Simulation summary

At the PET-MAD-S 1.6 (machine-learned potential) level, TiZrHf2N4 (P-6m2, hexagonal) (remark: without LO-TO splitting) shows a top optical phonon of 661 cm-1. At the DFT-PBEsol level, BiCu4Pd (F-43m, cubic) (remark: without LO-TO splitting) shows a top optical phonon of 303 cm-1.